Simulation summary

HLE17 predicts that Ni₃Ti₅ (space group P4/mmm, no. 123) has a computed band gap of 0.0 eV.

DFT (PBEsol) gives Na₂O (space group R3̄m, no. 166) a computed band gap of 1.0 eV.